DFT results

HSE06 hybrid DFT run on Cd4Zn2S3Te3 in Cm finished: computed band gap = 1.01 eV
DFT (PBEsol) run on VFeAs2 in Pmc2_1, spin spiral, turn angle 90° finished: density of states within about 0.4 eV of the Fermi level = 0.888 states/eV per atom, largest spin moment on one atom = 1.126 μB, energy relative to the parallel start = 21.29 meV per Fe atom
DFT (PBEsol) run on HfCr3Al2C2 in P3m1 finished: elastic constant C33 = 318.2 GPa, elastic constant C44 = 138.7 GPa, Poisson's ratio (Hill average) = 0.214, longitudinal speed of sound in a polycrystal = 7.002 km/s, transverse speed of sound in a polycrystal = 4.224 km/s, elastic Debye temperature = 606.2 K
HSEsol run on La3Al2In4 in C2/m finished: volume = 26.0 Å³ per atom
HSE06 hybrid DFT run on ordered Mg0.25Cd0.75Te in I-42m, (110) in-plane biaxial strain of +1.5%, no out-of-plane cell relaxation finished: computed band gap = 1.77 eV
PET-OMat-S (machine-learned potential) run on MgAuZn2Ge in I4mm finished: energy of formation = -0.19 eV per atom
r²SCAN+D3(BJ) run on ZrTe2 in P63mc, +3.6% uniaxial strain along [11-20] finished: volume = 32.1 Å³ per atom
r2SCAN meta-GGA run on CaIr5 in P6/mmm finished: density of states within about 0.2 eV of the Fermi level = 1.347 states/eV per atom
DFT (PBEsol) run on FrAgCu2S2 in C2/m, 33% unlike-species pairs, C2/m ordering finished: volume = 28.5 Å³ per atom
r2SCAN meta-GGA run on ordered In0.3Ga0.1Al0.6As0.6Sb0.4 in C2, +1% [100] uniaxial strain finished: mean electron mass = 0.09 electron masses
rSCAN run on ordered Cs2GeCl2I0.5Br1.5 in Amm2 finished: hole mass (harmonic mean over directions) = 0.289 m_e, median energy of the optical transitions = 6.245 eV
PET-OMat-S+D3(BJ) (machine-learned potential) run on Al3GaBP5 in Cm, +1% uniaxial strain along [001] finished: energy relative to the unstrained cell = 0.664 meV/atom, uniaxial stress, positive in tension = 1.148 GPa
DFT (PBEsol) run on zircon LuVO4 finished: elastic constant C33 = 317.2 GPa, elastic constant C44 = 46.51 GPa, Poisson's ratio (Hill average) = 0.334, longitudinal speed of sound in a polycrystal = 5.905 km/s, transverse speed of sound in a polycrystal = 2.947 km/s, elastic Debye temperature = 421.9 K
r2SCAN meta-GGA run on Cs3MoO3H3 in R3 finished: mean electron mass = 1.17 electron masses
HSE06+D3(BJ) run on NbWZr2S8 in P3m1, under 1 GPa finished: computed band gap = 0.00 eV
DFT-LDA run on RuCu3Al5 in I-4m2, +2.4% [100] uniaxial strain finished: density of states within about 0.2 eV of the Fermi level = 0.481 states/eV per atom